{"compound": "IrO₂ (iridium dioxide)", "space_group": "#136", "system": "bound N–vacancy pair, with the vacancy on the O site,, nitrogen with 3 Ir and 1 O in its coordination shell", "method": "PBEsol on rescaled r2SCAN geometries", "remark": "not checked against measurements", "Eb of interstitial N to the vacancy (no ZPE, Eb > 0 for attraction) [eV]": 5.44, "N–vacancy binding energy (relative to interstitial N, positive for attraction, with r2SCAN ZPE correction) [eV]": 5.45}